Calculated properties

Compound, Case, Method, Remark, Result
N2 adsorbed on Ru(0001) precovered with 0.6 cymene per nm², "1.59 nm² cell, cymene: p-cymene", optB88-vdW//rev-vdW-DF2, the same calculation in rev-vdW-DF2 missed its lab check on clean surfaces, adsorption energy E_ads (negative = bound) -0.76 eV
H₂O adsorbed on the Rh(111) surface precovered with 11.9 × 10^14 F atoms/cm², cell cross-section 1.01 nm^2, rev-vdW-DF2, this method missed its lab check on clean surfaces, adsorption energy E_ads (negative = bound) -1.51 eV; adsorption energy difference from the bare surface (positive if weaker) -1.00 eV